DFT results

PET-OMat-S (machine-learned potential) gives α-AlLiO$_2$ (+0.5% biaxial strain in the (0001) plane) an E$_{strain}$ of 0.619 meV atom⁻¹ and an average of the two in-plane principal stresses (tension taken as positive) of 2.360 GPa. GGA-PBEsol gives BiO$_8$V$_2$Y (I$\bar{4}$m2, #119) (+1.5% biaxial strain in the (110) plane) an E$_{strain}$ of 2.888 meV atom⁻¹ and an average of the two in-plane principal stresses (tension taken as positive) of 2.346 GPa. CHGNet 0.3.0 (machine-learned potential) predicts that trigonal Cr$_2$K$_3$NaO$_8$ (+1% biaxial strain in the (10-10) plane) has an E$_{strain}$ of -1.610 meV atom⁻¹ and an average of the two in-plane principal stresses (tension taken as positive) of -0.341 GPa. GGA-PBE gives Ag$_2$S (Cmcm, #63) (+1.2% biaxial strain in the (100) plane) an E$_{strain}$ of 0.814 meV atom⁻¹ and an average of the two in-plane principal stresses (tension taken as positive) of 0.437 GPa. GFN1-xTB (tight binding) gives Al$_6$As$_6$GaSb (R3m, #160) (-1.5% biaxial strain in the (0001) plane, other dimensions held) an E$_{strain}$ of 5.060 meV atom⁻¹ and an average of the two in-plane principal stresses (tension taken as positive) of -2.497 GPa. GFN1-xTB (tight binding) predicts that h-BN (P6$_3$/mmc, #194) (-1% uniaxial strain along [11-20]) has an E$_{strain}$ of 2.252 meV atom⁻¹ and a tension-positive uniaxial stress of -7.924 GPa. SevenNet-0 (machine-learned potential) predicts that a two-dimensional crystal of AsCrSe$_4$ (-1.5% biaxial strain in its plane) has an E$_{strain}$ of 2.534 meV atom⁻¹ and a mean in-plane 2D stress (positive = tensile) of -0.708 N/m. PET-MAD-S 1.6 (machine-learned potential) gives CoNi$_3$Si$_8$ (Pmmm, #47) (-1% biaxial strain in the (001) plane) an E$_{strain}$ of 2.642 meV atom⁻¹ and an average of the two in-plane principal stresses (tension taken as positive) of -3.374 GPa. MACE-MPA-0+D3(BJ) (machine-learned potential) predicts that Zr2N2ClBr (Pmm2) (-0.8% biaxial strain in the (001) plane) has an E$_{strain}$ of 1.542 meV atom⁻¹ and an average of the two in-plane principal stresses (tension taken as positive) of -1.508 GPa. r²SCAN+SOC predicts that BaHfO$_6$SnSr (Pmmm, #47) (+1.6% uniaxial strain along [010], other dimensions held) has an E$_{strain}$ of 3.308 meV atom⁻¹ and a tension-positive uniaxial stress of 4.675 GPa. MACE-MPA-0 (machine-learned potential) predicts that CNNbTa (P$\bar{6}$, #174) (+0.75% biaxial strain in the (11-20) plane) has an E$_{strain}$ of 1.495 meV atom⁻¹ and an average of the two in-plane principal stresses (tension taken as positive) of 2.704 GPa. MACE-MPA-0 (machine-learned potential) gives Mg$_6$S$_7$Zn (R$\bar{3}$m, #166) (-0.75% uniaxial strain along [0001]) an E$_{strain}$ of 0.390 meV atom⁻¹ and a tension-positive uniaxial stress of -0.946 GPa.